Simulation summary

1. cobalt monoboride (CoB) (space group No. 62): DFT (r2SCAN) heat of formation -0.3 eV atom⁻¹
2. Ra2CoNi4Ge4 (space group No. 12): DFT (r2SCAN) heat of formation -0.4 eV atom⁻¹
3. ScTi2Co3 (space group P4/mmm), no spin: DFT (r2SCAN) heat of formation -0.3 eV atom⁻¹
4. L12 Mn3Ge: DFT (r2SCAN) heat of formation -0.1 eV atom⁻¹
5. Li6Sn2O7 (space group No. 2): DFT (r2SCAN) heat of formation -2.0 eV atom⁻¹
6. Ag3GeTe4 (space group No. 121): r2SCAN+rVV10 heat of formation 0.0 eV atom⁻¹
7. CaSn4Te5 (space group R-3m): r2SCAN+rVV10 heat of formation -0.6 eV atom⁻¹
8. AgInSiS4 (space group I-4): DFT (r2SCAN) heat of formation -0.7 eV atom⁻¹